Simulation summary

crystal	space group	system	functional	DOS within ~0.2 eV of EF [states/eV per atom]
SnTi₂N	No. 194	(112̄0) facet, 4.7 Å thin film	r2SCAN meta-GGA	0.723
Nb₃Ta₄	No. 166	(0001) facet, 6.6 Å thin film	r2SCAN meta-GGA	1.029
TaNb2WC4	R3m	(11-20) surface, 6.3 Å film	r2SCAN+SOC	0.437
BaRhZn2	R3m	(11-20) surface, 8.7 Å film	HSE06 hybrid DFT	0.383